transition-state theory on r2SCAN+rVV10 predicts that the reaction [C2H3O2]* + MoO2Br2 → Br* + [C2H3O2]MoO2Br at a full inhibitor layer of acetic acid (bound by AcOH + OH* → C2H3O2* + H2O; 3.4 per nm²), less one molecule per cell, on OH-terminated amorphous SiO2 (4.1 OH nm⁻²) (1.45 nm² supercell, gas pressure 10 Pa) (remark: not checked against measurements; one patch of a glass that a learned potential made; the slab has a lower form; with estimated vibrations) has a log10(r_net / s⁻¹) per site at 250 °C, competing reactions neglected of -11.0, a log10(r_net / s⁻¹) per site at 400 °C, competing reactions neglected of -8.7 and a log10(r_net / s⁻¹) per site at 550 °C, competing reactions neglected of -7.2.